[r2SCAN+rVV10 shifted to the HSE06 gap] PuCuCsSe3 [Cmcm]: refractive index at 589 nm = 2.19